Simulation summary

When the reaction SiH3(NiPr2) → SiH3* + NiPr2* (dissociative adsorption) on adsorbate-free InP(110) (surface supercell of 1.47 nm²) is calculated with r2SCAN+rVV10, the transition-state interatomic distance of the Si–P bond made in the reaction is 2.53 Å, the transition-state interatomic distance of the N–In bond made in the reaction is 2.34 Å, the d(Si–N) at the TS (bond cleaved) is 2.05 Å and the minimum possible magnitude of the imaginary frequency at the saddle point is 189 cm⁻¹.